## CdSn(As₀.₉P₀.₁)₂ [I-42d, no. 122], randomly mixed alloy
r2SCAN+rVV10 results
cell volume per atom: 27.7 A^3/atom

## BaSn2O3 [Pca21]
r2SCAN+rVV10 results
cell volume per atom: 19.6 A^3/atom

## Ca0.75Sr0.25SnO3 [Pnma], random alloy
r²SCAN results
cell volume per atom: 12.6 A^3/atom

## Bi₄Ta₂O₁₁ [P-1, no. 2]
r²SCAN results
cell volume per atom: 14.6 A^3/atom